Calculated properties

r²SCAN run on AgFeNa3H6 (space group R-3m, #166) finished: magnetic moment per atom = 0.00 μB per atom
r²SCAN run on lithium dititanate (Li2Ti2O5) (space group P2/m, #10) finished: magnetic moment per atom = 0.00 μB per atom
r²SCAN run on Ta2O3Cl3 (space group P4/mmm, #123) finished: magnetic moment per atom = 0.00 μB per atom
r²SCAN run on Fe3KSiO7 (space group P3, #143) finished: magnetic moment per atom = 0.42 μB per atom